DFT results

Calculations on a (100)-oriented slab of CsCdAs (≈9-Å-thick layer with the outermost As substituted by Sb, indices in the ordered crystal's lattice basis) with HISS yield an electron affinity of 2.3 eV. Calculations on an atomically thin sheet of monoclinic Zr2SSe2Te [Cm] (1L) with r2SCAN+D3(BJ) (remark: doubtful) yield an electron affinity of 5.1 eV. Calculations on an atomically thin sheet of monoclinic hafnium pentatelluride [Cm] (1L) with LDA (remark: doubtful) yield an electron affinity of 4.6 eV. With GAM, we obtain for the (100) surface of KAuCl2 [C2/m] (8.1 Å film) an electron affinity of 2.8 eV. Calculations on the (100) surface of YSc4N5 [C2/m] (18.6 Å film) with r2SCAN yield an electron affinity of 3.3 eV. With PBEsol, we obtain for the monoclinic CsTeSe3 (001) surface [P21/c] (d_slab = 13.1 Å) an electron affinity of 3.1 eV. Calculations on the (11-20) surface of MgCd2STe2 [P3m1] (6.6 Å film) with LDA yield an electron affinity of 3.9 eV. Calculations on the monoclinic Cs2Al2P2S (010) surface [C2/m] (d_slab = 9.9 Å) with r2SCAN+rVV10+SOC yield an electron affinity of 1.8 eV. Calculations on the (010) surface of LuBiO4 [C2/c] (10.9 Å film) with r2SCAN+D4 yield an electron affinity of 6.1 eV. With HSE06, we obtain for the tetragonal CsLiMgS2 (100) surface [I-4m2] (d_slab = 8.3 Å) an electron affinity of 1.8 eV. Calculations on the (111) surface of vacancy-ordered double perovskite Cs2TeBr6 [Fm-3m] (6.3 Å film) with r2SCAN yield an electron affinity of 3.6 eV. With PBEsol, we obtain for the orthorhombic AgSbS (100) surface [Pnma] (d_slab = 12.3 Å) an electron affinity of 4.4 eV.